4H-carborundum, Ru in an interstitial position (Ru_i), net spin 0 μB at charge +2 and 1 μB at charge +1 by HISS (remark: such values missed their lab check) → E_em for electron capture at q = +2 (vertical, if radiative) 0.90 eV, vertical photoionisation energy for electron release from charge state +1 1.78 eV, vertical emission energy for radiative capture of a hole by the defect in charge state +1 1.90 eV, vertical photoionization energy for hole emission from charge state +2 2.78 eV
Si(110) surface with each topmost Si atom bonded to one H atom, etch step (*Si)(*SiH)2SiI + I2(g) → (*Si)(*SiH)SiI2 + *SiHI (I2 breaking the Si-Si chain bond), 1.25 nm² cell by r2SCAN+rVV10 → r(Si–I) of the shorter new bond in the product 2.47 Å, d_FS(Si-I), longer of two new bonds 2.48 Å
CuI (cuprous iodide) (space group F-43m), in shear on (111) along [-1-12], other stresses relaxed by RPBE (remark: the same calculation in r2SCAN missed its lab check) → ideal shear strength (first maximum of the true stress) 2.64 GPa
the reactant complex of the gas-phase ligand exchange In(CH3)2F + Al(CH3)3 → In(CH3)3 + Al(CH3)2F, singlet by ωB97X-D3(BJ) → r(Al–F) for the bond made in the reaction 3.70 Å, Al-F MBO (bond formed on reaction) 0.00
interstitial O in amorphous In-Ga oxide (In:Ga = 1:1), at a site where it rests at charge 0 as a peroxide ion, with O bonded to Ga at 1.91 Å, In at 2.38 Å, and O bonded to In at 2.12 Å, In at 2.13 Å by HSE (remark: a learned potential made the glass; not checked against measurements, and a related check on crystals missed; the RPA puts such levels lower in energy; one site in one model) → (-2/0) charge transition level below the CBM 0.70 eV
polar orthorhombic (Pca21) Hf0.5Zr0.5O2 with Ba on 3.12% of the cation sites and W on 3.12% of the cation sites, stress-free, one quasi-random Hf15Zr15BaWO64 cell, single domain, axis 1 the long one and 3 along the polarization as counted from fluorite by r²SCAN (remark: not checked against measurements) → d33 -2.7 pm/V, d31 -11.6 pm/V, d32 -1.2 pm/V, d15 -6.5 pm/V, d24 8.2 pm/V, d33,f with in-plane substrate clamping, along c -5.44 pm/V
amorphous SiO2 with 4.1 nm⁻² Si-CH3, one impact of a neutral 25 eV Ar atom, incident along the normal, on a line that passes 0.98 Å from H 1.2 Å above the top and 1.54 Å from H 1.4 Å above the top, slab at 0 K, depths below the host's highest atom, negative above it by r2SCAN molecular dynamics (remark: one trajectory, not a mean; a learned potential made the glass) → distance from the projectile to the nearest atom at 45.2 fs 1.90 Å, distance from the projectile to the nearest atom at 47.5 fs 1.87 Å, distance from the projectile to the nearest atom at 124 fs 3.09 Å, distance from the projectile to the nearest atom at 255.5 fs 2.98 Å, distance from the projectile to the nearest atom at 389.3 fs 2.21 Å, distance from the projectile to the nearest atom at 567.9 fs 3.22 Å
MoH2Cp2 adsorbed on Mo/Si-terminated tetragonal MoSi2(110) by rev-vdW-DF2 → closest Mo(ads)–Si(surf) contact 2.46 Å, shortest Mo(adsorbate)–Mo(surface) bond length 3.06 Å, closest C(ads)–Mo(surf) contact 2.51 Å, closest H(ads)–Mo(surf) contact 1.93 Å, longest Mo-C bond length in the adsorbate 2.39 Å, max. C-C bond length (adsorbate) 1.49 Å